formula & space group & theory & lowest photon energy with direct absorption coefficient α$_{dir}$ ≥ 1 μm⁻¹ [eV] & calculated absorption threshold measured from the band-gap energy [eV] & lowest photon energy with direct absorption coefficient α$_{dir}$ ≥ 10 μm⁻¹ [eV] & α$_{direct}$ at λ = 589 nm [per μm] & maximum theoretical PV efficiency for a 0.5-micrometer-thick absorber (direct absorption only) [%] \\
\hline
orthorhombic CsCmMo$_2$O$_8$ & Pccm & r²SCAN shifted to the HSE06 gap & 4.95 & 0.01 & 5.07 & 0.00 & 0.0 \\